When a Si vacancy near the SiO$_{2}$/4H-SiC(1$\bar{1}$00) interface (distance to interface 1: 2.8 Å, within 4H-SiC, site coordination: 4 C) is calculated with TASK (remark: one site in one model; the same calculation in HSE06 missed its lab check), the U_eff = E(q+1) + E(q−1) − 2E(q) at q = -2 is 0.67 eV and the U_eff = E(q+1) + E(q−1) − 2E(q) at q = -3 is 0.66 eV.